formula, space group, case, functional, remark, result
zinc-blende GeSi, "F-43m, cubic", "Zr-on-Si substitution, ordered host, charge-neutral defect with zirconium relaxed off-center", HSE06 (partly with r²SCAN force constants) + T-matrix, "not checked against measurements; from a small supercell, whose images affect the defect strongly; the real, disordered material conducts heat much less well", resonant phonon-scattering frequency 2.0 THz
freestanding (111)-oriented cubic Fm-3m ZrO2 thin film with a thickness of 5 cation layers, -, H2O coverage of 2 per 45 Å² on each side, r²SCAN+rVV10, "not checked against measurements; the film left that phase as it relaxed, and what it became depends on the search; sensitive to the arrangement of H", mean bond length in cation layer 1 (counted from the face with the higher vacuum level) 2.131 Å; mean bond length in cation layer 2 (counted from the face with the higher vacuum level) 2.140 Å; mean bond length in cation layer 3 (counted from the face with the higher vacuum level) 2.147 Å; mean bond length in cation layer 4 (counted from the face with the higher vacuum level) 2.148 Å; mean bond length in cation layer 5 (counted from the face with the higher vacuum level) 2.149 Å
an SnS-type monolayer of SnS, -, "in a form with the polar displacement turned along the zigzag axis, on the polar form's lattice", PBEsol, not checked against measurements, energy relative to the polar form 1.85 meV per 4-atom cell
"amorphous MoO3 with an OH density of 4.1 nm⁻², as a model of native Mo oxide", -, "reaction HfCpCl3 → Hf(C5H5)Cl2* + Cl* (HfCpCl3 = trichloro(cyclopentadienyl)hafnium), simulation cell cross-section 1.46 nm²", rev-vdW-DF2//r²SCAN+rVV10, "r2SCAN+rVV10 missed its lab check on barriers; from a constrained structure, not a true saddle; one patch of a glass that a learned potential made", activation barrier (from the adsorbed state) 0.51 eV; transition-state energy (relative to the separated reactants) -0.43 eV
pair of neutral Ca and Tc atoms in vacuum, -, "CM-frame energies, classical scattering off the repulsive wall of the lowest electronic state found", scalar-relativistic PBE0, not checked against measurements, momentum-transfer cross section (at 100 eV) 3.84 Å²; momentum-transfer cross section (at 300 eV) 2.41 Å²; momentum-transfer cross section (at 1000 eV) 1.31 Å²; momentum-transfer cross section (at 3000 eV) 0.646 Å²
reaction TiCpCl3* + H* → TiCpCl2* + HCl* on Al-terminated Al3Ti(110), -, -, harmonic transition-state theory on optB88-vdW//rev-vdW-DF2, "the same calculation in rev-vdW-DF2 missed its lab check on barriers; only an estimate, as no saddle converged", "log10 of the forward rate constant in s⁻¹ (200 °C, per site at unit coverages) 2.6; log10 of the forward rate constant in s⁻¹ (300 °C, per site at unit coverages) 4.3; log10 of the forward rate constant in s⁻¹ (400 °C, per site at unit coverages) 5.5; log10 of the backward rate constant in s⁻¹ (300 °C, per site at unit coverages) 8.9"
the gas-phase dissociation Ti(NH2)2(NMe2) → Ti(NH2)(NMe2) + NH2, -, -, ωB97M-V//ωB97X-D3(BJ), not checked against measurements; a structure keeps a stray imaginary mode, bond dissociation energy at 0 K 4.10 eV
quartz (silica), "P3221, trigonal", "Ge-on-Si substitution paired with an O self-interstitial, charge -1, spin 1/2, about C1 symmetry, nucleus: Si with 5 O at 1.64 to 1.79 Å, 1.7 Å from the atom with the most spin", HSE06, the isotropic part lacks core polarization, principal ²⁹Si hyperfine value (smallest in size) 46.6 MHz; principal ²⁹Si hyperfine value (middle in size) 50.0 MHz; principal ²⁹Si hyperfine value (largest in size) 52.3 MHz